Computed values

Compound & Functional & Total energy with respect to the Cmmm (form 1) structure [meV per atom] \\
\hline
2H delafossite CuGaO$_2$ & PBEsol & -249.6 \\